Calculations on a Ga atom (bonded to 4 O; 3.10 Å from the defect) at an O vacancy holding one H (charge -1; as H on metal; the missing O was bonded to 3 Ga; nearest metals Ga at 1.8 Å, Ga at 1.8 Å, Ga at 1.9 Å, Zn at 3.6 Å and Ga at 3.6 Å) in a-Ga-Zn-O (cation ratio Ga:Zn = 5:1) with r2SCAN (remark: such values missed their lab check; a learned potential made the glass; metals trap two of the electrons) yield a C_Q (e²qQ/h) of ⁷¹Ga of -10.4 MHz and an asymmetry ηQ of the quadrupole coupling tensor of 0.85.

Calculations on Si(111)(2×2) + 11.7 Br/nm², adsorbed on the bare adatom–rest-atom surface (1.53 nm² cell) with HSE06//r2SCAN+rVV10 (remark: a rebuilt layer, which a real surface needn't reach; r2SCAN+rVV10 missed its lab check on level shifts; this coverage is unstable against its neighbours, or a lower structure was missed) yield a vacuum-level shift ΔE_vac from the unmodified surface, with the slab-interior potential as reference of 0.89 eV.

Calculations on H2PO4⁻-induced splitting of Si(CH3)3-NHSiH3 (SiCN model cluster) at its Si–N bond under aqueous conditions (3 further explicit waters, etchant at 1 mol/L, direct path with no adduct) with ωB97M-V/SMD//B3LYP-D4 (remark: this method missed its lab check) yield a Gibbs free energy of association of the separated reactants into the reactant complex at 25 °C of 18.7 kJ mol⁻¹, a ΔG(separated reactants → TS, 25 °C) for concerted Si–O formation and Si–N cleavage of 84.7 kJ mol⁻¹ and a ΔG(separated reactants → product complex) at 25 °C of -27.8 kJ mol⁻¹.

Calculations on a shorted parallel-plate capacitor made of (0001)-oriented WZ Al0.67Sc0.33N and (111)-oriented, titanium-terminated TiN electrodes (8 cation planes thick, ordered alloy with zigzag chains of the rarer cation, rock-salt TiN strained to fit the film, single domain, with Si in place of all the outermost cations at its top interface) with PBEsol on r2SCAN+rVV10 geometries (remark: not checked against measurements; the electrode is strained by up to 5.6%; an interface reacted; carriers spilled into the film in r2SCAN+rVV10, so barriers and fields reflect a pinned band edge, not the interface) yield a change in mean electron barrier of both interfaces on polarization reversal (Pup − P_down) of 0.45 eV.